Pd3NiSi2Ge2 (Pm) by PET-OMat-S (machine-learned potential) -> ΔE_f -0.43 eV atom⁻¹
ordered Sr0.8Ca0.2O (I4/m) by DFT (PBEsol) -> ΔE_f -2.84 eV atom⁻¹
Cs2InBiI6 (Fm-3m) by HSE06 hybrid DFT -> ΔE_f -1.08 eV atom⁻¹
ordered Rb0.5Li0.5Br (Immm) by PBEsol+D3 (remark: doubtful: it includes the strain energy of another functional's geometry) -> ΔE_f -1.88 eV atom⁻¹
TaVMo (Imma) by DFT (PBEsol) -> ΔE_f -0.13 eV atom⁻¹
ScCu2AlGa2 (Cccm) by PET-OMat-S (machine-learned potential) -> ΔE_f -0.29 eV atom⁻¹
Ag2Rh2Pt5 (Imm2) by r2SCAN+rVV10 (remark: doubtful: it includes the strain energy of another functional's geometry) -> ΔE_f 0.09 eV atom⁻¹
PtNi4Cu4 (I4/mmm) by HSE06 hybrid DFT (remark: doubtful: it includes the strain energy of another functional's geometry) -> ΔE_f 0.08 eV atom⁻¹
Zn4Hg4TeSSe6 (Pm) by DFT-LDA (remark: doubtful: it includes the strain energy of another functional's geometry) -> ΔE_f -0.38 eV atom⁻¹
ordered Cd0.8Zn0.2S0.8Se0.2 (R3m) by DFT (PBEsol) -> ΔE_f -0.65 eV atom⁻¹
Pd3AuSn (C2/c) by vdW-DF-cx (remark: doubtful: it includes the strain energy of another functional's geometry) -> ΔE_f -0.35 eV atom⁻¹
CaMgTaN3 (P21/m) by r2SCAN meta-GGA -> ΔE_f -1.37 eV atom⁻¹